Calculated properties

- copper(II) selenide (CuSe) in P-6m2, hexagonal: DFT (r2SCAN) formation energy -0.18 eV/atom [experiment: CuSe (P63/mmc): formation enthalpy -39.5 kJ/mol (298 K)]
- dinitrogen pentoxide (N2O5) in C2/c, monoclinic, gap: G0W0: the Bethe-Salpeter equation (on r2SCAN's bands) binding energy of the lowest singlet exciton by the Bethe-Salpeter equation 4.191 eV, height of the first bright exciton above the lowest singlet 1566 meV, separation of the lowest singlet from the first that isn't dark 684 meV, total oscillator strength of the first bright exciton 0.15 per nm³, best-polarised oscillator strength of the first bright exciton 0.5 per nm³, height of the lowest singlet exciton above the lowest triplet 536.5 meV
- scandium tantalate (ScTaO4) in C2/m, monoclinic: DFT (r2SCAN) computed band gap 4.15 eV
- CaLuNi2Ge4 in Amm2, orthorhombic: r2SCAN, from the optical spectrum plasma energy of the free electrons 4.85 eV
- ThPtSb in P63mc: DFT (r2SCAN) magnetic moment 0.00 μB/atom
- BeS2 in I-42d, tetragonal: DFT (r2SCAN) formation energy -0.59 eV/atom
- RhCd2 in P4/mmm: DFT-PBE magnetic moment 0.00 μB/atom
- ZrTiN2 in R-3m, rhombohedral: DFT (r2SCAN) density 6.42 g/cm³, states at Fermi level 0.402 per eV per atom